Calculations on CoGeZr in #62 with r²SCAN yield a ρ of 7.90 g/cm3, a ΔE vs. competing phases of -54 meV/atom, an E_coh of 5.44 eV atom⁻¹ and a density of states at the Fermi energy of 0.64 per eV per atom.
With r²SCAN, we obtain for MoNa2O6Ti in #146 a ρ of 4.21 g/cm3, a ΔE vs. competing phases of 53 meV/atom and an E_coh of 5.46 eV atom⁻¹.
Calculations on chalcopyrite BeP2Sn with r²SCAN yield a ρ of 3.96 g/cm3, a ΔE vs. competing phases of 4 meV/atom and an E_coh of 3.75 eV atom⁻¹.
Calculations on MgZr3 in #221 with r²SCAN yield a ρ of 5.51 g/cm3, a ΔE vs. competing phases of 56 meV/atom, an E_coh of 4.65 eV atom⁻¹ and a density of states at the Fermi energy of 0.96 per eV per atom.
Calculations on As2Zn in #15 with r²SCAN yield a ρ of 5.26 g/cm3, a ΔE vs. competing phases of 18 meV/atom and an E_coh of 2.61 eV atom⁻¹. When As2Zn (P21/c) is measured, the density is 5.08 g/cm³.
With r²SCAN, we obtain for B2SSc2 in #187 a ρ of 3.69 g/cm3, a ΔE vs. competing phases of 84 meV/atom and a density of states at the Fermi energy of 0.39 per eV per atom.
With r²SCAN+U, we obtain for MoO3 in #193 (nonmagnetic calculation) a ρ of 3.94 g/cm3. Experimentally, MoO3 (Pnma) has a density of 4.7 g/cm³ (given as relative density).
Calculations on S4Zr3 in #65 with r²SCAN yield a ρ of 4.84 g/cm3, a ΔE vs. competing phases of 54 meV/atom, an E_coh of 5.92 eV atom⁻¹ and a density of states at the Fermi energy of 0.48 per eV per atom.
Calculations on Ge2Li2Se2Te in #166 with r²SCAN+rVV10 yield a ρ of 4.87 g/cm3, a ΔE vs. competing phases of 113 meV/atom and an E_coh of 3.36 eV atom⁻¹.
With r²SCAN+U, we obtain for CrFe2LiO8V2 in #8 a ρ of 4.57 g/cm3 and a ΔE vs. competing phases of 28 meV/atom.
Calculations on B8MoWY2 in #26 with r²SCAN yield a ρ of 7.11 g/cm3, a ΔE vs. competing phases of -1 meV/atom and an E_coh of 6.60 eV atom⁻¹.
Calculations on Ge2K5Se5 in #2 with r²SCAN+rVV10 yield a ρ of 3.29 g/cm3, a ΔE vs. competing phases of 65 meV/atom and an E_coh of 3.26 eV atom⁻¹.